rhombohedral Hf3Si3N8 (#146) was studied in revTPSS, where its computed VBM–CBM gap equals 2.8 eV.
Within PBE0, trigonal AlBN2 (#156) is found to have a computed VBM–CBM gap of 6.3 eV.
Within WC, rhombohedral In2Al2P3As (#160) is found to have a computed VBM–CBM gap of 0.8 eV.
Within HSE06 hybrid DFT, trigonal TiO2 (#154) is found to have a computed VBM–CBM gap of 5.1 eV. Measurements on TiO2 (phase not stated) find a band gap of 3.0 eV (298 K).
cubic BaF2 (#225) was studied in GW (G0W0 from PBEsol), where its computed VBM–CBM gap equals 9.7 eV. In the lab, it shows a band gap of 11.0 eV (cubic fluorite).
Within HSE06@PBE, InAl3N4 (P3m1) (-1.5% biaxial strain in the (0001) plane) is found to have a computed VBM–CBM gap of 2.5 eV.
Within r²SCAN+D3(BJ), orthorhombic SnSiO4 (#65) (+0.8% biaxial strain in the (001) plane) is found to have a computed VBM–CBM gap of 2.9 eV.
cubic Rb2AgSbCl6 (#225) (+1.2% biaxial strain in the (111) plane) was studied in r²SCAN+D3(BJ), where its computed VBM–CBM gap equals 1.5 eV.